1. CePd2Ge2 (I4/mmm): r2SCAN meta-GGA enthalpy of formation -0.84 eV/atom